Simulation summary

C2N4O4Te3 (space group C2/c); HSE06+D3; shortest N–neighbor distance in the first coordination shell: 1.226 Å; first-shell N bond distance (max.): 1.898 Å